First-principles data

We ran BEEF-vdW on an ultrathin sheet of monoclinic CaMnCl4 (P2/m) (2 layers) and found that its ionization potential (IP) is 6.93 eV.